Simulation summary

CuAl (101̄) [C2/m] on a RbTmO₂ (101̄4) [R3̄m] substrate was studied in r2SCAN+rVV10 (remark: this method failed a lab check: work of separation), where its ideal work of separation equals 1.13 J/m^2.
Within r2SCAN+rVV10 with HSE06 band edges, Au(111) on MgO(110) (rock salt structure) is found to have a Schottky barrier Φ_n of 3.92 eV.